DFT results

Compound	Case	Theory	Remark	Potential energy (relative to the slab at rest and the projectile far away) [eV]
initially clean buckled-dimer Si(100)-p(2×2) with 10.2 Cl atoms added per nm²	one impact of a neutral 25 eV H atom, θ = 0°, impact point 0.1 Å from the uppermost Si atom, impact parameter 1.85 Å to an Cl at +1.0 Å and 0.10 Å to an Si at 0 Å relative to the top, Ts = 0 K, at the instant of maximum projectile force	PBEsol on r²SCAN geometries	not checked against measurements; the pseudopotentials make the closest collision's repulsion too low; one trajectory, not a mean	23.22
initially bare TiN(100), after adding 8.4 Cl per nm²	one impact of a neutral 25 eV Ar atom, normal incidence (polar angle 0°), impact parameter 0.1 Å to the highest atom (Cl), 0.10 Å to Cl 2.2 Å above the top and 0.10 Å to Ti at the top, slab temperature 0 K, at the force maximum on the projectile	r2SCAN meta-GGA	not checked against measurements; one trajectory, not a mean	13.63
(0001) surface of α-quartz SiO2 with 9.7 geminal silanols per nm², after 6.3 OH/nm² have been substituted by F	one impact of a neutral 25 eV Ar atom, normal incidence, impact line 0.42 Å from a top F atom and 1.70 Å from a H atom 0.1 Å below the top, slab at 0 K, at peak force on the projectile	r²SCAN+rVV10 on r²SCAN geometries	not checked against measurements; one trajectory, not a mean	9.25
isolated h-BN monolayer	one impact of a neutral 25 eV Ar atom, incident along the normal, on a line that passes 0.71 Å from B at the top and 0.73 Å from N at the top, slab at 0 K, at the moment of the greatest force on the projectile	PBEsol on r²SCAN geometries	not checked against measurements; one trajectory, not a mean	11.07